Be at the Σ3 (112)[1-10] symmetric tilt grain boundary in bcc Mo, one solute atom per 0.73 nm²
functional: RPBE
remark: only its sign in r2SCAN was checked against measurements
Rice-Wang change in work of separation per solute atom, solute at its most stable site on either fracture surface (negative if embrittling): -0.69 eV

Ru at the Mo(110)/TaN(0001) coincidence interface with Ta-terminated WC-type TaN, A = 1.05 nm² per solute, coincidence lattice of 15:14 surface meshes, azimuthal rotation 0.4°, TaN strained by 1.4% and -0.7%
functional: r²SCAN
remark: this method missed its lab check; an idealized interface, with no sites tried inside the TaN; the host has moments that may be an artifact
Rice-Wang strengthening energy per solute atom (positive = strengthening, negative = embrittling), solute remaining on the TaN surface: -0.43 eV
ΔW_sep (solute on the TaN fracture surface): -0.07 J m-2

Pt at the Σ5 symmetric tilt grain boundary on the (310) plane with [001] tilt axis in fcc Rh, A = 0.91 nm² per solute
functional: RPBE
remark: only its sign in r2SCAN was checked against measurements
Rice-Wang change in work of separation per solute atom, solute at its most stable site on either fracture surface (negative if embrittling): -0.21 eV

W-segregated Rh(111)/wz-AlN(0001̄) coincidence interface, N-terminated, A = 0.75 nm² per solute, coincidence lattice of 4:3 surface meshes, azimuthal rotation 30°, AlN strained by -0.1% and -0.1%
functional: r²SCAN
remark: this method missed its lab check; an idealized interface, with no sites tried inside the AlN; includes a transfer of charge that parted faces wouldn't have
Rice-Wang strengthening energy per solute atom (positive = strengthening, negative = embrittling), solute remaining on the AlN surface: -0.16 eV
ΔW_sep (solute on the AlN fracture surface): -0.03 J m-2

Nb at the (10-13)[1-210] symmetric tilt grain boundary in hcp Ru, one solute atom per 0.67 nm²
functional: RPBE
remark: only its sign in r2SCAN was checked against measurements
Rice-Wang change in work of separation per solute atom, solute at its most stable site on either fracture surface (negative if embrittling): 0.15 eV

P at the coincidence interface of Cu(111) with Ti(0001), one solute atom per 0.66 nm², matched at 4:3 surface cells, rotated by 30°, Ti strained by -0.6% and -0.6%
functional: RPBE
remark: the same calculation in r2SCAN missed its lab check; an idealized interface, with no sites tried inside the Ti; the conductor would break within itself first
solute-induced change in the work of separation per solute atom in the Rice-Wang model, solute on the Cu side after fracture (negative = embrittling): -0.14 eV

Mg at the coincidence interface of Ir(111) with Ti-terminated TiN(111), one solute atom per 1.02 nm², matched at 16:13 surface cells, rotated by 13.9°, TiN strained by 0.8% and 0.8%
functional: RPBE
remark: the same calculation in r2SCAN missed its lab check; an idealized interface, with no sites tried inside the TiN; the conductor would break within itself first
Rice-Wang strengthening energy per solute atom (positive = strengthening, negative = embrittling), solute remaining on the TiN surface: 0.57 eV

Mg at the Ru/TiN coincidence phase boundary, (0001) plane of Ru against the N-terminated (111) plane of TiN, A = 1.01 nm² per solute, coincidence lattice of 16:13 surface meshes, azimuthal rotation 13.9°, TiN strained by 0.3% and 0.3%
functional: RPBE
remark: the same calculation in r2SCAN missed its lab check; an idealized interface, with no sites tried inside the TiN
Rice-Wang strengthening energy per solute atom (positive = strengthening, negative = embrittling), solute remaining on the TiN surface: -0.78 eV

Ti at the coherent Cu(111)/bilayer h-BN interface, A = 0.66 nm² per solute, coincidence lattice of 1:1 surface meshes, azimuthal rotation 0°, BN strained by 0.7% and 0.7%
functional: rev-vdW-DF2
remark: the same calculation in r2SCAN missed its lab check; an idealized interface, with no sites tried inside the BN
solute-induced change in the work of separation per solute atom in the Rice-Wang model, solute on the Cu side after fracture (negative = embrittling): 0.02 eV

Si dopant at the coincidence-matched Ru(0001)–Ti(0001) heterointerface, interfacial solute density of one atom per 1.01 nm², 16:13 surface cells in coincidence at 13.9°, titanium layer strained by 2.2% and 2.2%
functional: r²SCAN
remark: this method missed its lab check; an idealized interface, with no sites tried inside the Ti; a lower structure may exist; the conductor would break within itself first
solute-induced change in the work of separation per solute atom in the Rice-Wang model, solute on the Ti side after fracture (negative = embrittling): 0.81 eV
change in ideal work of separation per area, solute remaining on the Ti surface: 0.13 J m-2

Ni substituting for Ti at the coherent interface of C54 TiSi2(001) with O-terminated α-quartz SiO2(0001), one solute atom per 0.59 nm², matched at 1:1 surface cells, rotated by 0.1°, SiO2 strained by -2.9% and -3.4%, with a the shortest axis and c the longest
functional: r²SCAN
remark: this method missed its lab check; an idealized interface, with no sites tried inside the SiO2; the host has moments that may be an artifact; the conductor would break within itself first; the fracture surfaces are metastable; the bare oxygen-rich face may have a lower form
Rice-Wang strengthening energy per solute atom (positive = strengthening, negative = embrittling), solute remaining on the TiSi₂ surface: -1.40 eV
ΔW_sep (solute on the TiSi₂ fracture surface): -0.38 J m-2

Sn at the coincidence-site-lattice interface Ru(0001)/bcc Ta(110), interfacial solute density of one atom per 0.76 nm², 6:5 surface cells in coincidence at 19.5°, tantalum layer strained by 0.2% and -1.8%
functional: RPBE
remark: the same calculation in r2SCAN missed its lab check; an idealized interface, with no sites tried inside the Ta; the conductor would break within itself first
solute-induced change in the work of separation per solute atom in the Rice-Wang model, solute on the Ru side after fracture (negative = embrittling): -1.96 eV

Ir (fcc) sigma-3 (111)[11̄0] symmetric tilt grain boundary containing Mn, A = 0.77 nm² per solute
functional: GGA-PBEsol
remark: only its sign in r2SCAN was checked against measurements
Rice-Wang change in work of separation per solute atom, solute at its most stable site on either fracture surface (negative if embrittling): -0.13 eV

interstitial fluorine at the coincidence boundary between IrAl(110) and the Ta-terminated (0001) surface of WC-type TaN, A = 1.14 nm² per solute, coincidence lattice of 9:16 surface meshes, azimuthal rotation 5.9°, TaN strained by -0.4% and -4.2%
functional: r²SCAN
remark: this method missed its lab check; an idealized interface, with no sites tried inside the TaN; the host has moments that may be an artifact; the conductor would break within itself first
Rice-Wang strengthening energy per solute atom (positive = strengthening, negative = embrittling), solute remaining on the TaN surface: -3.97 eV
ΔW_sep (solute on the TaN fracture surface): -0.56 J m-2

grain-boundary C in bcc Ta, S3 (112)[11̄0] symmetric tilt boundary, A = 0.80 nm² per solute
functional: r²SCAN
remark: only its sign was checked against measurements; the host has moments that may be an artifact
change in ideal work of separation per segregant atom, Rice-Wang thermodynamic model, segregant remaining at its as-fractured site (negative if embrittling): 0.47 eV
W_sep(segregated) − W_sep(clean), as-cleaved solute position: 0.09 J m-2

F impurity at the coincidence-matched Mo(110)/bilayer-graphene heterointerface, 1.12 nm² per solute atom, 16:22 coincidence of surface unit cells, 6.2° in-plane rotation, strain in graphene of -0.1% and -2.6%
functional: rev-vdW-DF2
remark: the same calculation in r2SCAN missed its lab check; an idealized interface, with no sites tried inside the graphene
solute-induced change in the work of separation per solute atom in the Rice-Wang model, solute on the Mo side after fracture (negative = embrittling): -1.41 eV

niobium at the [11̄0] tilt Σ11 (113) symmetric coincidence-site-lattice grain boundary in FCC Cu, A = 0.85 nm² per solute
functional: r²SCAN
remark: only its sign was checked against measurements
Rice-Wang change in work of separation per solute atom, solute at its most stable site on either fracture surface (negative if embrittling): 0.01 eV
change in work of separation per unit area (solute at its most stable site on either fracture surface): 0.00 J m-2

substitutional Ta on the Al site at the NiAl(110)/Ru(0001) coincidence interface, interfacial solute density of one atom per 0.93 nm², 8:15 surface cells in coincidence at 30°, ruthenium layer strained by -0.2% and -2.2%
functional: r²SCAN
remark: this method missed its lab check; an idealized interface, with no sites tried inside the Ru; the conductor would break within itself first
solute-induced change in the work of separation per solute atom in the Rice-Wang model, solute on the Ru side after fracture (negative = embrittling): 2.32 eV
change in ideal work of separation per area, solute remaining on the Ru surface: 0.40 J m-2

Ru substituting for Al at the coincidence interface of NiAl(110) with N-terminated wurtzite AlN(000-1), one solute atom per 0.93 nm², matched at 8:11 surface cells, rotated by 12.4°, AlN strained by 3.7% and -2.7%
functional: GGA-PBEsol
remark: the same calculation in r2SCAN missed its lab check; an idealized interface, with no sites tried inside the AlN; the conductor would break within itself first
Rice-Wang strengthening energy per solute atom (positive = strengthening, negative = embrittling), solute remaining on the NiAl surface: 0.10 eV

S substituting for Mo at the coincidence interface of tetragonal MoSi2(110) with β-Si3N4(0001), one solute atom per 0.53 nm², matched at 3:1 surface cells, rotated by 29.9°, Si3N4 strained by 3.1% and 2.8%
functional: GGA-PBEsol
remark: the same calculation in r2SCAN missed its lab check; an idealized interface, with no sites tried inside the Si3N4; the fracture surfaces are metastable; includes a transfer of charge that parted faces wouldn't have
Rice-Wang strengthening energy per solute atom (positive = strengthening, negative = embrittling), solute remaining on the Si₃N₄ surface: 0.22 eV

Ru-segregated Ir(111)/wz-AlN(0001̄) coincidence interface, N-terminated, A = 0.77 nm² per solute, coincidence lattice of 4:3 surface meshes, azimuthal rotation 30°, AlN strained by 1% and 1%
functional: RPBE
remark: the same calculation in r2SCAN missed its lab check; an idealized interface, with no sites tried inside the AlN; the fracture surfaces are metastable; includes a transfer of charge that parted faces wouldn't have
Rice-Wang strengthening energy per solute atom (positive = strengthening, negative = embrittling), solute remaining on the AlN surface: 0.51 eV

Al substituting for Ta at the (11-21) twin boundary in WC-type TaN, one solute atom per 0.66 nm²
functional: GGA-PBEsol
remark: not checked against measurements
Rice-Wang change in work of separation per solute atom, solute at its most stable site on either fracture surface (negative if embrittling): -2.19 eV

Si at the Σ19 (116)[1-10] symmetric tilt grain boundary in bcc W, one solute atom per 0.62 nm²
functional: r²SCAN
remark: only its sign was checked against measurements
Rice-Wang change in work of separation per solute atom, solute at its most stable site on either fracture surface (negative if embrittling): -0.58 eV
change in work of separation per unit area (solute at its most stable site on either fracture surface): -0.15 J m-2

interfacial Br in the Cu(111)/N-TiN(111) coincidence interface (N-terminated TiN), A = 0.66 nm² per solute, coincidence lattice of 4:3 surface meshes, azimuthal rotation 30°, TiN strained by -2.4% and -2.4%
functional: RPBE
remark: the same calculation in r2SCAN missed its lab check; an idealized interface, with no sites tried inside the TiN
Rice-Wang strengthening energy per solute atom (positive = strengthening, negative = embrittling), solute remaining on the TiN surface: -3.30 eV